Q: What does DFT (r2SCAN) give for Na4SrBi2 [I4_1/amd]?
A: The theoretical Kane energy EP of the lowest direct interband transition is 7.61 eV.